Computed values

Compound; System; Theory; Hirshfeld charge of the tin atom [e]; Hirshfeld charge on the terminal H atom bonded to the central Sn [e]; Least positive Hirshfeld partial charge on an amido (NH2) ligand [e]; max. Hirshfeld charge per NH2 ligand [e]; Hirshfeld ρs(Sn); Hirshfeld spin density on the terminal H of the central Sn atom
gaseous SnH(NH2)3⁺; doublet, cation of: triamidohydridotin; ωB97X-D3(BJ); 0.77; -0.02; -0.06; 0.36; 0.03; 0.00